Calculated properties

HSE06, as a correction to r2SCAN+rVV10 run on Cd₅(SH)S₄Cl (Pmn2₁), (0 1 0) surface finished: ionisation energy by HSE06 = 6.95 eV, electron affinity by HSE06 at the most stable face = 4.67 eV
HSE06, as a correction to r2SCAN+rVV10 run on WO(PO₄)F (P1̄), (1 0 0) surface finished: ionisation energy by HSE06 = 10.76 eV, electron affinity by HSE06 = 6.00 eV
HSE06, as a correction to r2SCAN+rVV10 run on TlHoSe2 (R-3m), (0001) surface (remark: 4f levels left out) finished: ionisation energy by HSE06 = 3.69 eV, electron affinity by HSE06 at the most stable face = 2.14 eV
HSE06, as a correction to r2SCAN+rVV10 run on Ra₂Ba₂O(O₂)₃ (Pmma), (4 0 1) surface (remark: the crystal distorts in a learned potential) finished: ionisation energy by HSE06 = 4.32 eV, electron affinity by HSE06 = 0.32 eV